Formula & Case & Theory & Remark & Nearest nonbonded approach of adsorbate Ga to surface Br [Å] & Largest adsorption-induced change in Ga-C bond length [Å] \\
\hline
GaMe3 adsorbed on Si(100)-(2×1), with one Br on each dimer atom & intact molecule, surface coverage 0.85 nm^-2 & r2SCAN+rVV10 & at best metastable, as a reacted form is lower in r2SCAN+rVV10 & 3.20 & 0.011 \\